Computed values

Formula & Space group & Case & Functional & Remark & Result \\
\hline
monoclinic ZrO2 & P21/c & Al on Zr's site next to a vacancy of O, charge 0, spin 1/2, on the O site with 3 Zr at a mean 2.09 Å, about C1 symmetry, nucleus: Zr with 6 O at 2.04 to 2.26 Å, with the most spin & r2SCAN on HSE06 geometries & hardly checked against measurements for such a metal; the orbital term is left out, and may be large; the isotropic part lacks core polarization; in a test radical the isotropic part was over 25% off the all-electron value & axial hyperfine parameter b of ⁹¹Zr (defined by A∥ = a + 2b) -14.3 MHz \\
α-cristobalite SiO2(101) with 4.9 single silanols per nm² & - & O atom (in CHMnO2; bonded to C and Mn) of the adsorbed product of the step O-Mn(EtCp)* + HCOOH → O-Mn(O2CH)* + EtCpH (earlier: Mn(EtCp)2 binds at O-H and loses EtCp as EtCpH), coverage 0.61 per nm² & r2SCAN ΔSCF on r2SCAN+rVV10 geometries & its lab check passed, but had no case like this; the product may have lower forms & binding energy E_b of the oxygen 1s level with respect to the vacuum level of the surface without adsorbates (calibrated to one measured line) 538.03 eV; O 1s relative binding energy (substrate line set to zero) 0.06 eV; initial-state O 1s chemical shift referenced to the substrate signal 0.04 eV; final-state contribution to the O 1s core-level shift relative to the substrate peak 0.02 eV \\
GaAs & F-43m & ordered alloy with B on 1 of 8 Ga sites, neutral Ga7BAs8 cell of symmetry F-43m, in tension along [111], other stresses relaxed & r²SCAN & the structure may change to another form before the highest stress & elastic strain energy per atom under a tensile strain of 10% 82.0 meV atom⁻¹; elastic strain energy per atom under a tensile strain of 12.5% 114.0 meV atom⁻¹; elastic strain energy per atom under a tensile strain of 13.8% 130.7 meV atom⁻¹; elastic strain energy per atom under a tensile strain of 15% 148.2 meV atom⁻¹; elastic strain energy per atom under a tensile strain of 17.5% 184.4 meV atom⁻¹; elastic strain energy per atom under a tensile strain of 20% 221.2 meV atom⁻¹ \\
Cu & Fm3̄m, #225 & Mn-Ru pair (Mn on Cu's site and Ru on Cu's site), 108-site supercell & r²SCAN & - & d(Mn–Ru) in the lowest-energy structure found 2.50 Å \\